DFT results

Q: What does HSEsol give for tetragonal CaAgZnSi2 (space group I-4m2)?
A: The elastic constant C33 is 170.7 GPa, the elastic constant C44 is 62.40 GPa, the Poisson's ratio (Hill average) is 0.237, the longitudinal speed of sound in a polycrystal is 5.627 km/s, the transverse speed of sound in a polycrystal is 3.303 km/s and the elastic Debye temperature is 415.3 K.